Computed values

We ran r2SCAN on ordered MgS₀.₅Se₀.₃₇₅Te₀.₁₂₅ in P3m1 and found that its lattice constant a is 4.142 Å and its lattice constant c is 27.08 Å.
When TiNbCo6 in P4/mmm is calculated with PBEsol, the lattice constant a is 3.556 Å, the lattice constant c is 7.095 Å, the density is 9.152 g/cm³, the mean distance to the nearest neighbour is 2.497 Å and the mean distance from Nb to its 12 nearest neighbours is 2.526 Å.